DFT results

Compound & Symmetry & System & Functional & Surface energy [J/m2] & experiment \\
\hline
4H-Ag (11-20) surface & No. 194 & film 7.2 angstroms in thickness & GGA-PBEsol & 1.2 & Ag (Fm-3m): mean surface energy = 1.14 J/m² (crystal-vapor) \\
D019 WIr3 & P63/mmc & (0001) surface, 4.4 Å film & PET-OMAD-S (machine-learned potential) & 2.6 & - \\